isolated Mn adatom at the B-type step (triangular microfacet) on Os(0001)
functional: transition-state theory on PBEsol with r²SCAN+rVV10's prefactor
remark: the same calculation in r2SCAN+rVV10 missed its lab check on barriers
step-edge diffusion hop rate per path along the lower side of the step at 25 °C: 660000 s⁻¹
step-edge diffusion hop rate per path along the lower side of the step at 100 °C: 1.2e+07 s⁻¹
step-edge diffusion hop rate per path along the lower side of the step at 250 °C: 3.4e+08 s⁻¹
step-edge diffusion hop rate per path along the lower side of the step at 400 °C: 2.2e+09 s⁻¹